DFT results

| formula | symmetry | case | method | remark | result | observed |
|---|---|---|---|---|---|---|
| Ga2CO (11-20) surface | P3m1 | 8.3 Å film | r2SCAN | doubtful | DOS within ~0.2 eV of EF 0.075 states/eV per atom | - |
| Bi2O2BrCl | Imma | - | PBE+D3(BJ) | - | average volume per atom 20 Å^3/atom | - |
| Ga4InAl3O12 | P-3m1 | - | MACE-MPA-0 (machine-learned potential) | - | ΔEf -2.3 eV per atom | - |
| MoTi (010) surface | Cmmm | 9.3 Å film | r2SCAN+SOC | - | E_vac − EF 4.7 eV | - |
| Ta4BC | I422 | - | PBEsol | doubtful | mixing energy relative to Ta2B and Ta2C in the I4/mcm structure 1.263 meV atom⁻¹ | - |
| ZrHf2Se6 | P-31m | two-dimensional crystal, 3 layers | LDA | - | calculated energy gap 0.2 eV | - |
| B1 lead sulphide (001) surface | - | 14.7 Å film | r2SCAN | - | E_vac − E_VBM 4.3 eV | PbS (Fm-3m): ionisation energy = 5 eV (photoemission threshold) |
| GeBi2Te4 | - | sheet | PBE | doubtful | electron affinity 4.3 eV | - |
| PdTa2Se6 | C2/m | two-dimensional crystal, 2 layers | PBE+D3(BJ) | - | electronic density of states at the Fermi level N(EF) 0.188 states/eV per atom | - |
| hexagonal-diamond Ge | P63/mmc | (11-20) surface, 10.0 Å film, hydrogen-capped | rSCAN | - | electron affinity 3.4 eV | - |
| Sn4As3 (10-11) surface | R-3m | 3.5 Å film | r2SCAN | doubtful | DOS within ~0.2 eV of EF 0.306 states/eV per atom | - |
| In3YN4 | Pm-3m | Ge(N) (next to 6 In), 1 in 16 | r2SCAN | - | DOS within ~0.4 eV of EF 0.204 states/eV per atom | - |